Simulation summary

Crystal & System & Method & Remark & Length of the breaking Rh-C bond in the transition state [angstrom] & Imaginary frequency of the transition state (magnitude, rigid slab) [1/cm] & net Bader charge of the adsorbate at the transition state [e] & E$_{ZPE}$(TS) − E$_{ZPE}$(IS) [eV] \\
\hline
reaction RhCp(CO)2* → RhCp(CO)* + CO* on Al/Rh-terminated RhAl(110) & - & rev-vdW-DF2 & - & 3.04 & 35 & -0.71 & -0.01 \\
the reaction Rh(acac)(cod)* → Rh(acac)* + cod* on Rh(111) precovered with 2.5 CH3 per nm² & 1.57 nm² cell, acac: acetylacetonate, cod: 1,5-cyclooctadiene & rev-vdW-DF2 & the search may have missed a lower arrangement of the layer; DFT didn't follow the whole path & 2.47 & 78 & -0.15 & -0.10 \\
cleavage of Rh(C$_{2}$H$_{4}$)$_{2}$* into Rh(C$_{2}$H$_{4}$)* and C$_{2}$H$_{4}$* on MnP-type RhSi(011) terminated by Si (axis convention b < a < c) & - & rev-vdW-DF2 & - & 3.25 & 79 & -0.76 & -0.08 \\